Computed values

1. PbZn₂CdSe₂Te₂ (No. 8): GGA-PBEsol (remark: doubtful: the cell and its end members may not have kept one structure) ΔE_mix vs. Cm PbCd₃Se₂Te₂ and Cm PbZn₃Se₂Te₂ -2.997 meV atom⁻¹